| Compound | Case | Functional | Remark | Length of the Cl-Al bond to the adsorbed species [angstrom] |
|---|---|---|---|---|
| chlorine-terminated silicon (111) with one chlorine atom on each outermost silicon atom | surface Cl atom (bonded to Al of the adsorbate; 3.0 Å above the adsorbate-free surface's top heavy atom) beside reacted AlMe2(OiPr) (split into C4H10AlClO (with Cl from the slab, with no bond to the surface) and CH3 (on Si)), areal coverage of 0.87 per square nanometer | r²SCAN+rVV10 | other products may be lower | 2.11 |